| formula | case | functional | remark | quadrupole coupling C_Q of ¹⁷O [MHz] | field-gradient asymmetry η |
|---|---|---|---|---|---|
| amorphous InGaZnO4 of low density (5.24 g/cm³) | O atom (bonded to 1 Ga and 2 Zn; 3.78 Å from the defect) at an O vacancy (charge +2; the missing O was bonded to 2 Ga and 1 Zn; nearest metals Ga at 2.2 Å, Zn at 2.3 Å, Ga at 2.6 Å, Zn at 3.0 Å and Ga at 3.3 Å) | r²SCAN | such values missed their lab check; a learned potential made the glass; the structure isn't a minimum in HSE06; includes a lasting rearrangement of the glass | 5.62 | 0.11 |